MgO in the rock-salt structure with Be occupying 3 of the 16 Mg sites in the cell, energetically preferred among sampled configurations, mechanically free by GGA-PBEsol (remark: not checked against measurements) => energy relative to 0.812 rock-salt MgO + 0.188 wurtzite BeO 222.5 meV per formula unit